Simulation summary

vdW-DF2 run on HfZrCu in #129 finished: calculated band gap = 0.00 eV
HSE06 run on ordered Ge0.7Si0.3 in #160, (11-20) in-plane biaxial strain of +2.4%, no out-of-plane cell relaxation finished: calculated band gap = 0.73 eV